Simulation summary

When an O atom (neighbours Zn at 1.90 Å (which has 4 O), Zn at 1.98 Å (4 O), In at 2.13 Å (5 O), In at 2.57 Å (6 O)) in a-InZnO (In:Zn = 1:3) (defect-free, melt-quenched sample 3, broadened by 1 eV, energy scale aligned to the experimental peak of ZnO) is calculated with r2SCAN with a full core hole (remark: not checked against measurements; a learned potential made the glass), the X-ray absorption cross-section σ at O K-edge peak 1 of 2 is 1.07 Mb and the O K-edge absorption cross section at the 2nd of 2 peaks is 0.49 Mb.
We ran LAK with a full core hole on r2SCAN geometries on an O atom (neighbours Ga at 1.88 Å (which has 5 O), Zn at 1.97 Å (4 O), Zn at 2.12 Å (4 O), Zn at 2.13 Å (4 O)) in amorphous InGaZnO4 (cooled at 3 K/ps) (defect-free, quenched sample 1, 1 eV broadening, energy scale calibrated to ZnO's measured peak) (remark: not checked against measurements; a learned potential made the glass) and found that its X-ray absorption cross-section σ at O K-edge peak 1 of 4 is 1.39 Mb, its O K-edge absorption cross section at the 2nd of 4 peaks is 0.79 Mb, its O K-edge absorption cross section at the 3rd of 4 peaks is 0.50 Mb and its oxygen K-edge X-ray absorption cross section at peak 4 of 4 is 0.39 Mb.